When a Zn atom (bonded to 5 O; 3.37 Å from the defect) at an O vacancy holding one H (charge -1; as H on metal; the missing O was bonded to 3 In and 1 Zn; nearest metals In at 1.6 Å, In at 2.0 Å, Zn at 2.3 Å, In at 2.7 Å and In at 3.6 Å) in amorphous In-Zn oxide (In:Zn = 1:3) is calculated with DFT-r2SCAN (remark: such values missed their lab check; a learned potential made the glass; it may ionize in a larger cell; metals trap two of the electrons, and in HSE06 such forms are almost never as stable as charge +1), the C_Q (e²qQ/h) of ⁶⁷Zn is 22.0 MHz and the EFG asymmetry parameter η is 0.29.
When the reactant complex of the gas-phase oxidative addition CoCl2 + SiH2Cl2 → Co(SiH2Cl)Cl3 (quartet) is calculated with ωB97X-D3(BJ), the ΔS(298 K, 1 bar) relative to separated reactants is -133.5 J/(mol K), the total Hirshfeld charge of the reactant 1 fragment is -0.16 e and the net spin population (α − β) on the first reactant moiety is 2.94.
When missing O atom with N added, near the boundary of amorphous Hf0.5Zr0.5O2 on amorphous SiO2 (1.2 angstroms inside the Hf0.5Zr0.5O2 (amorphous) from interface 1) is calculated with DFT-r2SCAN (remark: one site in one model; a nearby site is lower; a lower state of another sort isn't counted; a lower structure may be missing; the defect moves or rebonds away from this site; includes a wider rearrangement of the stack; its depth differs with its charge; not checked against measurements), the binding energy Eb referenced to an isolated N atom, positive for a bound state, with the defect charge unchanged at +2 is 2.49 eV.
We ran r2SCAN+rVV10 on near-interface regular Si–O bond, a-La2O3 on a-SiO2 (2.7 Å into the amorphous SiO2 from interface 1, total charge 0, reaction: among the atoms of Si-O + HF, a step that breaks La-F, La-O, La-O, La-O, La-F, O-Si and O-H and forms La-O, La-O, La-O, La-O, La-H, O-H and Si-F) (remark: one path at one site in one model; a more direct path may be much lower; may include a change elsewhere in the stack; the top is that of the reactants' approach, before the bond breaks; not checked against measurements) and found that its Ea (forward) is 1.05 eV and its activation energy for the reverse reaction, Ea,r is 0.44 eV.
We ran DFT-r2SCAN on Zn on Al's site next to interstitial H in wurtzite AlN (P63mc) (net spin 1 μB at charge -1 and 0 μB at charge -2) (remark: one charge is never the lowest (negative U); the pair isn't bound at some charges; such energies were too low in their lab check) and found that its vertical emission energy for radiative electron capture at charge state -1 is 1.12 eV, its vertical photoionization energy for electron emission from charge state -2 is 3.66 eV, its Eem^vert (h⁺ capture, initial q = -2) is 1.25 eV and its vertical optical transition energy for hole ionization at q = -1 is 3.79 eV.
We ran r2SCAN with a full core hole on an O atom (of a hydroxyl; neighbours Zn at 2.02 Å (which has 4 O), Zn at 2.06 Å (5 O), Zn at 2.06 Å (4 O); H at 0.975 Å; 0.97 Å from the defect) at interstitial H (charge +1; as a hydroxyl; nearest metals Zn at 2.4 Å, Zn at 2.4 Å, Zn at 2.5 Å, Zn at 2.6 Å and Zn at 2.8 Å) in amorphous Ga-Zn-O with Ga:Zn = 1:5 (1 eV broadening, energies calibrated against the measured ZnO peak) (remark: not checked against measurements; a learned potential made the glass; includes a lasting rearrangement of the glass) and found that its O K-edge XANES peak height (absolute cross section, peak 1 of 4) is 1.27 Mb, its maximum cross-section σ_max of O K-edge absorption peak 2 of 4 is 1.34 Mb, its oxygen K-edge X-ray absorption cross section at peak 3 of 4 is 0.43 Mb and its O K-edge XAS peak cross-section (peak 4 of 4) is 0.41 Mb.
We ran DFT-r2SCAN on an In atom (neighbours O at 2.11, 2.13, 2.21, 2.25, 2.28 and 2.28 Å; nearest metal In at 3.26 Å; 2.57 Å from the defect) at interstitial H (charge +1; as a hydroxyl; nearest metals Zn at 2.5 Å, In at 2.6 Å, In at 2.6 Å, Zn at 2.7 Å and In at 2.8 Å) in amorphous In-Zn-O with In:Zn = 2:1 (remark: not checked against measurements; a learned potential made the glass; without the cell's charged background, about 0.2 eV higher per unit of positive charge; with the core hole its sign may differ) and found that its initial-state In 1s core-level binding energy shift relative to the In average in the defect-free film is -0.09 eV and its initial-state chemical shift of the In 1s XPS binding energy from the same atom's defect-free value is 0.30 eV.
We ran PBEsol on HSE06 geometries on a N–vacancy defect pair (NO–VY) in C-type Y2O3 (charge -3, spin 1/2, on the Y site with 6 O at a mean 2.28 Å, about C1 symmetry, nucleus: Y with 1 N at 2.23 Å and 5 O at 2.23 to 2.43 Å, 2.23 Å from the atom with the most spin) (remark: the isotropic part lacks core polarization) and found that its isotropic HFCC of ⁸⁹Y is 9.06 MHz and its A_dip(⁸⁹Y) (A∥ = A_iso + 2A_dip) is -0.54 MHz.
We ran r2SCAN ΔSCF on r2SCAN+rVV10 geometries on an F atom (bonded to Zr of the surface) of reacted SiMe3F (split into C3H9Si (on O) and F (on Zr)) on bare m-ZrO2(-111) surface (adsorbed at an areal density of 0.75/nm²) (remark: its lab check passed, but had no case like this; other products may be lower) and found that its binding energy Eb of the fluorine 1s level with respect to the vacuum level of the surface without adsorbates (calibrated to one measured line) is 689.00 eV.
When silicon at the coincidence-lattice interface between the (0001) face of Ru and the (001) face of TiN (most energetically favourable site, 1 impurity atom per 1.01 nm², cell matching 16:11, misorientation 4.3°, strain on TiN 3.1%/-0.2%) is calculated with DFT-r2SCAN (remark: an idealized interface, with no sites tried inside the TiN), the d_min(Si-Ru) at the Si solute is 2.38 Å, the d_min(Si-Ti) at the Si solute is 2.62 Å, the net atomic charge of the Si solute (Bader) is 0.29 e and the Voronoi cell volume of the Si solute is 13.0 Å^3.
When an O atom (bonded to 1 Ga and 2 Zn; 1.79 Å from the defect) at an O vacancy holding two H (charge +2; as one H on metal and a hydroxyl; the missing O was bonded to 2 Ga and 2 Zn; nearest metals Ga at 1.9 Å, Zn at 1.9 Å, Ga at 2.4 Å, Zn at 2.5 Å and Zn at 3.3 Å) in amorphous Ga-Zn-O with Ga:Zn = 2:1 is calculated with LAK on r2SCAN geometries (remark: such values missed their lab check; a learned potential made the glass), the C_Q(¹⁷O) is 3.70 MHz.
We ran DFT-HSE06 on a near-interface H_i at the GaN(1-100)/SiO2 interface (1.3 Å into GaN from interface 2, bonded to 1 N in charge state +1 and to 3 Ga in charge state -1) (remark: one site in one model; a metastable level; the H stays a proton, with its electrons on the stack's own atoms; its depth differs with its charge; this method missed its lab check; includes rebonding) and found that its ε_vert(-1→0) − E_VBM(GaN) is 1.04 eV, its E_rel (q: -1 → 0, after the vertical transition) is 1.90 eV and its ΔQ between the relaxed geometries of charge states 0 and -1 is 12.1 amu^½ Å.
We ran harmonic transition-state theory on r2SCAN+rVV10//rev-vdW-DF2 on the reaction Si3H8* → SiH3SiHSiH3* + H* on Ni-terminated δ-Ni2Si(100) (axes b < a < c) precovered with 13.4 Si per nm² (slab area 1.05 × 10⁻¹⁴ cm² per cell) (remark: the same calculation in rev-vdW-DF2 missed its lab check on clean surfaces' barriers; the surface itself rearranges) and found that its log10 of the reverse rate coefficient in s⁻¹ per surface site at 300 °C, for unit coverages of the reacting species is -6.3.
We ran r2SCAN on HSE06 geometries on a Ti–vacancy defect pair (TiGa–VGa) in β-Ga2O3 (#12) (charge +1, spin 1/2, on the Ga site with 4 O at a mean 1.84 Å and the Ga site with 4 O at a mean 1.84 Å, about C2 symmetry, nucleus: Ga with 4 O at 1.82 to 1.87 Å, 3.53 Å from the atom with the most spin, mean of 2 alike) (remark: the ground state is unsure; may be spin-contaminated) and found that its CQ(⁶⁹Ga) is -23.0 MHz and its Voronoi spin population of the atom is 0.004 electrons.
When a PKA on the N sublattice of Si2N2O (sinoite structure, c < b < a, PKA bonded to 3 Si, 200-atom supercell, 0 K, recoil along [0.24 -0.08 -1], 35° from the direction to a bonded neighbor, impact parameter 1.0 Å with the Si atom 1.4 Å ahead, single trajectory, PKA energy 20.6 eV) is calculated with r2SCAN molecular dynamics, the time to peak potential energy is 56.7 fs, the distance between the recoiling atom and its original site at the time of maximum PE is 2.74 Å, the minimum N–N distance reached in the cell is 2.12 Å, the closest approach between any nitrogen atom and any oxygen atom in the cell is 1.40 Å, the closest approach between any nitrogen atom and any silicon atom in the cell is 1.29 Å and the minimum O–O distance reached in the cell is 2.44 Å.
We ran DFT-r2SCAN on an In atom (bonded to 5 O; 2.75 Å from the defect) at an O vacancy (charge +2; the missing O was bonded to 1 In and 3 Zn; nearest metals Zn at 2.5 Å, In at 2.8 Å, Zn at 2.9 Å, Zn at 3.0 Å and Zn at 3.1 Å) in amorphous In-Zn-O with In:Zn = 1:2 (remark: not checked against measurements; a learned potential made the glass; without the cell's charged background, about 0.2 eV higher per unit of positive charge; with the core hole its sign may differ) and found that its initial-state In 1s core-level binding energy shift relative to the In average in the defect-free film is 0.27 eV and its initial-state chemical shift of the In 1s XPS binding energy from the same atom's defect-free value is 0.34 eV.
We ran RPBE on carbon diffusion along the (10-13)[1-210] symmetric tilt grain boundary in hexagonal close-packed ruthenium (remark: the same calculation in r2SCAN missed its lab check) and found that its activation energy for diffusion along [1-210] (including any defect formation energy) is 1.51 eV, its activation energy for diffusion along [30-3-2] (including any defect formation energy) is 2.37 eV, its minimum activation energy over directions, referenced to bulk diffusion is 0.12 eV and its ΔQ + E_seg for the direction of lowest activation energy, with ΔQ = Qgb − Q_bulk is -1.08 eV.
When Y replacing Sn (YSn) in alpha-SnO (charge +1, atom: O with 1 Y at 2.21 Å and 3 Sn at 2.21 to 2.26 Å, 2.2 Å from the defect) is calculated with DFT-r2SCAN, the ground-state q_Bader(O) is -1.35 e and the Δq_Bader(O) relative to the pristine bulk is -0.03 e.
We ran LAK on r2SCAN geometries on crystalline ZnTe (F-43m) containing 6.25 Br_Te impurities per hundred Te sites (1.1×10²¹ cm⁻³) (periodically repeated neutral impurity, at the pure host's r2SCAN+rVV10 lattice constants, SOC not included) (remark: not checked against measurements) and found that its unfolded spectral weight at the Fermi level is 58 %, its proportion of the band's wavefunction weight on Br sites at E = EF is 5.6 % and its projected weight of the undoped band on the atom to be replaced, at the Fermi surface is 2.8 %.
We ran DFT-PBEsol on a kink in a step parallel to the [1-11] direction on the (110) facet of RuAl (#221) (unreconstructed vicinal (6 5 -2), kink separation 8.6 Å, terrace width 8.0 Å, kink Al excess of +0.5 atoms relative to crystal and terraces, Ru atom of coordination 11 (neighbours within 3.09 Å)) and found that its outward displacement from the bulk position normal to the vicinal surface is 0.07 Å, its average bond length change relative to bulk is 0.2 % and its occupied d-band center relative to the Fermi level is -1.97 eV.
When the aqueous B(OH)2-OSi(OH)3 + H2O reaction (B-O cleavage, borosilicate glass cluster model) (no further explicit waters, etchant at 1 mol/L, direct path with no adduct) is calculated with PBE0-D3(BJ)/SMD//B3LYP-D4 (remark: this method missed its lab check), the Gibbs free energy barrier at 25 °C (largest rise from the reactants or any preceding minimum) is 139.7 kJ mol⁻¹ and the log10 of the per-bond transition state theory rate in s⁻¹ at 25 °C in pure H2O is -11.7.
We ran HSE06 on r2SCAN geometries on N_S substitutional defect at a 30° Shockley partial with S core in ZnS (#216) (Burgers vector 1/6⟨112⟩, line along ⟨110⟩, glide plane (111), core structure: glide set, unreconstructed, one defect per 15.2 Å of line) (remark: the same calculation in r2SCAN missed its lab check in Si) and found that its binding energy to the dislocation in charge state 0 (positive = attractive) is 1.43 eV.
When an O atom (neighbours Zn at 1.93 Å (which has 3 O), In at 2.03 Å (5 O), In at 2.11 Å (5 O); 3.52 Å from the defect) at an O vacancy holding one H (charge +1; as H on metal; the missing O was bonded to 3 In and 1 Zn; nearest metals In at 2.2 Å, In at 2.3 Å, Zn at 2.7 Å, In at 2.7 Å and Zn at 3.6 Å) in amorphous In-Ga-Zn oxide (In:Ga:Zn = 10:1:1) is calculated with DFT-r2SCAN (remark: not checked against measurements; a learned potential made the glass; without the cell's charged background, about 0.2 eV higher per unit of positive charge; with the core hole its sign may differ), the initial-state O 1s core-level binding energy shift relative to the O average in the defect-free film is 0.25 eV and the initial-state chemical shift of the O 1s XPS binding energy from the same atom's defect-free value is 0.50 eV.
When an interstitial H atom near the interface of a Si2N2O layer on Si(001) (0.5 Å on the Si side of interface 1, coordinated by 1 Si at charge +1 and by 1 Si at charge -1) is calculated with DFT-r2SCAN (remark: one site in one model; shallow levels aren't counted; includes a wider rearrangement of the stack), the charge state of lowest formation energy with EF at the silicon valence band edge is 1 e and the equilibrium charge state at EF = EC in Si is -1 e.
We ran r2SCAN+rVV10 on a single Ir adatom at an A step (with a square microfacet) of Ag(111) (remark: this method missed its lab check on metal adatoms; the adatom is metastable, as it's lower once it enters or rearranges the surface) and found that its adsorption energy at the step foot, relative to the free atom (negative = bound) is -4.513 eV.
We ran DD-RSH-CAM on a F interstitial (F_{i}) in ordered AlSb0.125As0.875 (#216) (chemically ordered alloy) (remark: a lower state may be missing; may be too deep; a less sure level; this method missed its lab check) and found that its (+/0) defect level above the top of the valence band is 0.19 eV, its (+/0) defect level below the bottom of the conduction band is 1.60 eV, its (0/-) defect level above the top of the valence band is 0.46 eV and its (0/-) defect level below the bottom of the conduction band is 1.33 eV.
We ran DFT-PBEsol on Sb-doped Cu(111)/bcc Ta(110) coincidence interface (interfacial solute density of one atom per 0.78 nm², 14:10 surface cells in coincidence at 10.2°, tantalum layer strained by 3.1% and -2.7%) (remark: the same calculation in r2SCAN missed its lab check; an idealized interface, with no sites tried inside the Ta; the conductor would break within itself first) and found that its Rice-Wang strengthening energy per solute atom (positive = strengthening, negative = embrittling), solute remaining on the Cu surface is -1.20 eV.
We ran DFT-r2SCAN on Hf-doped GaAs (F-43m, 3.4×10²⁰ cm⁻³, 1.56% of Ga sites substituted) (periodic neutral impurities, r2SCAN lattice of the undoped host) (remark: not checked against measurements; dopant states pin the Fermi level, so the carrier count is an estimate) and found that its spin-orbit correction to the Fermi energy measured from the conduction band minimum of the undoped host with rigid bands at the same electron density is 0.003 eV.
We ran r2SCAN + T-matrix and Boltzmann transport on Na replacing B (NaB) in cubic BP (q = +1, spin 1/2, with off-center relaxation of Na, defects at 1×10²⁶ m⁻³, phonon-electron scattering omitted) (remark: this method missed its lab check on dopants that give free carriers; leaves out scattering by the defect's spin or reorientation; rough, as its spin state depends on the k-points; rough, as an atom is too loosely held to be harmonic; its structure depends on the supercell's size) and found that its average phonon-defect scattering rate at 1.5 THz is 220 ns⁻¹, its average phonon-defect scattering rate at 2 THz is 20 ns⁻¹, its average phonon-defect scattering rate at 3 THz is 86 ns⁻¹, its average phonon-defect scattering rate at 4 THz is 18 ns⁻¹, its average phonon-defect scattering rate at 6 THz is 100 ns⁻¹ and its average phonon-defect scattering rate at 8 THz is 140 ns⁻¹.
We ran r2SCAN on r2SCAN+rVV10 geometries on reacted SiH2 (turned into CH5Si (with CH3 from the slab, on Si)) on (101) surface of α-cristobalite SiO2 bearing 2.4 trimethylsiloxy and 2.4 OH groups per square nanometer (adsorbed at an areal density of 0.61/nm²) (remark: one of several forms of this termination; other products may be lower) and found that its adsorbate-induced vacuum level shift relative to the adsorbate-free surface is 0.06 eV.
We ran optB88-vdW on rev-vdW-DF2 geometries on an ordered monolayer of the amine C12H27N (R-NH2 → RNH2*, R = dodecyl) on adsorbate-free ZrN(100) (packing density 3.18 molecules/nm², 1 per supercell) (remark: this kind of calculation missed its lab check; such changes were mostly too negative; noisy by about 0.05 eV; its size may be too small, as electrons can leak through the layer) and found that its work function shift ΔΦ on coating is -1.09 eV.
We ran PBEsol on HSE06 geometries on a vacancy–H defect pair (V_{B}–H_{i}) in cubic BN (charge -1, spin 1/2, about Cs symmetry, nucleus: N with 4 B at 1.56 to 1.58 Å, 2.43 Å from the atom with the most spin) and found that its isotropic part of the nitrogen-14 hyperfine tensor is 5.42 MHz, its ¹⁴N anisotropic hyperfine constant b (A∥ = a + 2b) is 2.25 MHz, its ¹⁴N nuclear quadrupole coupling constant is 0.10 MHz and its Voronoi spin population of the atom is 0.036 electrons.